Compound	Case	Functional	Remark	Result
α-cristobalite SiO2(101) with 4.9 single silanols per nm²	C atom (in a molecule with no bond to the surface; bonded to H, 2 C and Ru; C-C 1.44 to 1.52 Å, C-Ru 2.16 Å; one of 4 alike) of intact adsorbed (benzene)(1,3-cyclohexadiene)ruthenium, coverage 0.61 per nm²	r2SCAN on r2SCAN+rVV10 geometries	-	Bader charge on C in the ground state -0.09 e; Bader atomic charge q(C) in the core-hole final state, hole charge counted -1.13 e; increase in the adsorbate's Bader electron population with the core hole (an overestimate of the charge transfer) 0.06; spread of initial-state C 1s binding-energy shifts over like sites (maximum minus minimum) 0.38 eV
clean Ru(0001)	C atom (in C14H16Ru; bonded to 2 H and 2 C; one of 2 alike) of reacted Ru(EtCp)2 (split into C14H16Ru (on Ru) and 2 × H (on Ru)), coverage 0.99 per nm²	r2SCAN on r2SCAN+rVV10 geometries	other products may be lower; the hole is probably overscreened in this small cell; a charge-transfer final state, so the main line may lie higher	Bader atomic charge q(C) in the core-hole final state, hole charge counted -1.07 e; increase in the adsorbate's Bader electron population with the core hole (an overestimate of the charge transfer) 0.58